Simulation summary

| formula | symmetry | system | method | remark | result |
|---|---|---|---|---|---|
| Ce-doped antipolar orthorhombic Pbca ZrO2 with 12.5% of the cation sites occupied by Ce | - | on a (111) polar-phase template at 0% epitaxial strain, in its own energetically favored orientation, one Zr28Ce4O64 quasirandom configuration | r2SCAN+rVV10 | - | volume per cation site 34.74 Å³; mean in-plane stress (positive if tensile) 1.2 GPa |
| indium zinc oxide (amorphous, 1 In per 1 Zn) | - | random O atom, no defects introduced | LAK with a full core hole on r2SCAN geometries | such values missed their lab check; a learned potential made the glass | onset of the O K-edge absorption (where the cross-section reaches 0.25 Mb, with 1 eV broadening, calibrated to ZnO's measured peak, mean over 56 sites) 531.60 eV; onset of the O K-edge absorption (where the cross-section reaches 0.25 Mb, with 1 eV broadening, calibrated to ZnO's measured peak, lowest of 56 sites) 530.71 eV; onset of the O K-edge absorption (where the cross-section reaches 0.25 Mb, with 1 eV broadening, calibrated to ZnO's measured peak, highest of 56 sites) 532.29 eV; scatter (1σ) of the onset of the O K-edge absorption (over 56 sites) 0.39 eV; onset of the O K-edge absorption (where the cross-section reaches 0.25 Mb, with 1 eV broadening, calibrated to ZnO's measured peak, mean over the 3 sites where it's bonded to 2 In and 1 Zn) 530.93 eV; onset of the O K-edge absorption (where the cross-section reaches 0.25 Mb, with 1 eV broadening, calibrated to ZnO's measured peak, mean over the 20 sites where it's bonded to 2 In and 2 Zn) 531.74 eV |
| hydroxylated monoclinic ZrO2 (-111) facet with 4.5 μ-OH groups per nm² | - | O atom (bonded to C, and to Zr of the surface) of intact adsorbed butanal, adsorbed at a surface density of 0.75 × 10¹⁴ per cm² | r2SCAN ΔSCF on r2SCAN+rVV10 geometries | not checked against measurements; a bond of the surface opens | core-level O 1s binding-energy shift (relative to O bonded to C in gaseous butanal) -2.80 eV; initial-state part of the O 1s shift (relative to O bonded to C in gaseous butanal) -0.76 eV; final-state (screening) part of the O 1s shift (relative to O bonded to C in gaseous butanal) -2.04 eV |
| single interstitial Si atom in a-Ni55W45 | - | relaxation started from the biggest holes in the network, averaged over sites | RPBE on r2SCAN geometries | the same calculation in r2SCAN missed its lab check; a learned potential made the glass; single hops understate the barrier to diffusion | barrier of the easiest single hop 1.36 eV |
| monoclinic HfO2 | P21/c | Mg on Hf's site next to Y on Hf's site, in its lowest form at each charge | DD-r2SCAN | not checked against measurements | lowest principal value of the elastic dipole (positive if it expands the crystal) (charge -1, Fermi level at the valence band top) 0.8 eV; middle principal value of the elastic dipole (positive if it expands the crystal) (charge -1, Fermi level at the valence band top) 8.0 eV; highest principal value of the elastic dipole (positive if it expands the crystal) (charge -1, Fermi level at the valence band top) 18.9 eV |
| *MoO(CH2CHCH2) → *Mo(CH2CHCH2) + *O over Mo(111) | - | - | harmonic transition-state theory on optB88-vdW//rev-vdW-DF2 | the same calculation in rev-vdW-DF2 missed its lab check on barriers | log10 of the forward rate constant in s⁻¹ (200 °C) 6.3; log10 of the forward rate constant in s⁻¹ (300 °C) 7.6; log10 of the forward rate constant in s⁻¹ (400 °C) 8.5; log10 of the backward rate constant in s⁻¹ (300 °C, per site at unit coverages) 8.0 |
| gas-phase reaction of the precursor Ir(hfac)(CO)2 with the co-reactant CH4, giving IrH(hfac)(CH3)(CO)2 by oxidative addition | - | hfac: hexafluoroacetylacetonate | ωB97X-D3(BJ) | - | reaction entropy at 298 K and 1 bar -134.6 J/(mol K); zero-point contribution to the reaction enthalpy 3.0 kJ/mol |
| hafnium orthosilicate (HfSiO4) | I4_1/amd | Sc atom occupying a Hf lattice site, charge +1, spin 1, about C1 symmetry, nucleus: O with 1 Si at 1.71 Å, 1 Sc at 2.29 Å and 1 Hf at 2.40 Å, with the most spin | HSE06 | a lower, rearranged state exists | net p spin on the atom (in its PAW sphere) 0.639 electrons |
| amorphous oxide with a metal composition of In:Ga:Zn = 4:1:1 | - | In atom (with a share of the trapped electrons; neighbours O at 2.05, 2.09, 2.41 and 2.50 Å; nearest metal In at 2.86 Å; 4.44 Å from the defect) at interstitial H (charge -1; as a hydroxyl; nearest metals Zn at 2.4 Å, In at 2.6 Å, In at 2.7 Å, In at 3.0 Å and In at 3.3 Å) | r2SCAN ΔSCF | not checked against measurements; a learned potential made the glass; metals trap two of the electrons, and in HSE06 such forms are almost never as stable as charge +1; includes a lasting rearrangement of the glass; without the cell's charged background, about 0.2 eV higher per unit of positive charge | core-level In 3d binding-energy shift (relative to its element's mean in the defect-free film) -0.51 eV |
| LiF | Fm-3m | in tension along [111], other stresses relaxed | PBEsol | not checked against measurements; in r2SCAN an instability sets in before the peak | engineering tensile strain at the peak stress 50 % |
| CO-precovered Ru(0001) (5.9 CO per nm²) with adsorbed CH3O | - | slab area 1.02 × 10⁻¹⁴ cm² per cell | rev-vdW-DF2 | - | shortest bond from adsorbate O to surface Ru 2.14 Å; C-H bond length within the adsorbate 1.10 Å; C-O bond length within the adsorbate 1.45 Å |
| orthorhombic antipolar ZrO2 (space group No. 61, Pbca) containing beryllium on 3.12% of its cation sites and charge-balancing oxygen vacancies on 1.56% of its O sites | - | on a (111) polar-phase template at -2% epitaxial strain, in its own energetically favored orientation, one Zr31BeO63 quasirandom configuration | r2SCAN+rVV10 | not checked against measurements | shortest edge of the pseudocubic cell 5.010 Å; middle edge of the pseudocubic cell 5.060 Å; longest edge of the pseudocubic cell 5.225 Å |
| V_O–N complex near the a-Al2O3/a-InGaZn4O7 interface | - | 2.2 Å deep in a-InGaZn4O7, measured from interface 1 | HSE06 | one site in one model; a metastable level; the glass itself may hold the carrier; the defect moves or rebonds away from this site; includes a wider rearrangement of the stack; this method missed its lab check | transition level above valence band of amorphous InGaZn4O7 (+4/+3) 1.79 eV |
| Al6Re | Cmcm | Al-rich by 0.2 at.% | r2SCAN + dilute-defect thermodynamics | this method missed its lab check on diffusion in compounds; a lower path may exist; may not be converged with the cell's size | effective activation energy at 300 °C of diffusion by the Re vacancy, formation plus migration (along a) 4.24 eV |
| parallel bilayer of H-WTe2 on ZrS2 sliding from AbC AbA to AbC BcB stacking | - | stacking written from the bottom layer up, anion sites capitalized, lattice mismatch fully accommodated by strain | LDA | not checked against measurements | lattice constant 3.534 Å |
| interstitial Zr inside the layer in free-standing monolayer ZrNCl (β) | - | - | r2SCAN+rVV10 | the same atoms are lower as another defect; not checked against measurements | formation energy when neutral (from hcp Zr) 3.75 eV |
| N2O on the unpassivated, Ti-terminated (111) surface of TiN | - | adsorbed without dissociation, 1.08/nm² | r2SCAN+rVV10 | this method missed its lab check; the slab's magnetism is unchecked; the slab's magnetism is probably much exaggerated; at best metastable, as a reacted form is lower in r2SCAN+rVV10 | adsorption energy (negative if bound) -4.07 eV |
| ruthenium aluminide (RuAl) | Pm-3m | vacancy-assisted Nb migration, begun from Nb on an Ru site and an Ru vacancy, lowest pair configuration with Nb relocated to an Al site | r2SCAN | - | Bader charge of Nb (in the lowest state) 1.18 e; magnetic moment of Nb (in the lowest state) 0 μB; relaxation volume (in the lowest state) 5.2 Å³; shortest Nb-Ru distance (in the lowest state) 2.52 Å; shortest Nb-Al distance (in the lowest state) 2.76 Å |
| a-InGaZnO4 at a low density of 5.24 g/cm³ | - | O atom (neighbours Zn at 1.93 Å (which has 3 O), In at 2.11 Å (5 O), In at 2.14 Å (5 O); 3.42 Å from the defect) at an O vacancy (charge +2; the missing O was bonded to 2 Ga and 1 Zn; nearest metals Ga at 2.2 Å, Zn at 2.3 Å, Ga at 2.6 Å, Zn at 3.0 Å and Ga at 3.3 Å) | r2SCAN with half a core hole | such values missed their lab check; a learned potential made the glass; the structure isn't a minimum in HSE06; includes a lasting rearrangement of the glass | shift of the onset of the O K-edge absorption (relative to the same atom without the defect) -0.50 eV; shift of the centroid of the O K-edge absorption (relative to the same atom without the defect) 0.16 eV |
| the product complex of the gas-phase protolysis Hf(N(CH3)2)3Cp + HCl → Hf(N(CH3)2)2CpCl + HN(CH3)2 | - | singlet | ωB97X-D3(BJ) | - | Hf-N distance (bond that the reaction breaks) 2.50 Å; Hf-N Mayer bond order (bond that the reaction breaks) 0.31; H-Cl distance (bond that the reaction breaks) 2.58 Å; H-Cl Mayer bond order (bond that the reaction breaks) 0.02; Hf-Cl distance (bond that the reaction forms) 2.50 Å; Hf-Cl Mayer bond order (bond that the reaction forms) 0.84 |
| ferroelectric orthorhombic (Pca2_1) Hf0.5Zr0.5O2(001) sandwiched between short-circuited Si-terminated CoSi2(001) electrodes | - | 8 cation planes thick, ordered alloy, fluorite-type CoSi2 strained to fit the film, abrupt single-domain model, polarization counted from cubic fluorite, with 1/2 H added for each outermost cation at its top interface, polarized away from the top interface | r2SCAN+rVV10 | not checked against measurements; the electrode is strained by up to 5.1%; includes any change in the interface's reconstruction | energy change from the stoichiometric interface (relative to H2 at 0 K, uncorrected) -0.53 eV per H added |
| Sr and Hf co-doped wurtzite GaN (8.33% and 8.33% of cation sites, respectively) | - | zero external stress, single Ga40Sr4Hf4N48 SQS cell, lowest-lying free (unconstrained) switching path found, 48-f.u. cell | LDA | not checked against measurements | switching barrier 86.2 meV per formula unit |
| Ag at the coincidence boundary between Cu (111) and W (110) | - | lowest-energy site, 1 solute per 1.11 nm², 10:8 coincidence of surface cells, 5.3° rotation, W strained -0.3% and -2.3% | r2SCAN | an idealized interface, with no sites tried inside the W | shortest Ag-Cu distance from the solute 2.57 Å; Bader charge of the Ag solute -0.17 e; Voronoi volume of the Ag solute 12.5 Å³ |
| the aqueous cleavage of the In-O bond of In(OH)2(H2O)-OIn(OH)2(H2O) (a cluster model of In2O3) by HF2⁻ | - | 3 further explicit waters, etchant at 1 mol/L, a path on which the metal first binds the new group | PBE0-D3(BJ)/SMD//B3LYP-D4 | this method missed its lab check; includes the metal's uptake of water; the metal may hold too few waters; forms with a further bridge, which can be much lower, were left out | Gibbs energy of the reactant complex relative to the separated reactants (25 °C) -48.2 kJ/mol; Gibbs energy of the first transition state relative to the separated reactants (In-F forms and In-O breaks, 25 °C) -11.4 kJ/mol; Gibbs energy of the first intermediate relative to the separated reactants (with the bond whole and a new group other than water on the metal, 25 °C) -64.1 kJ/mol |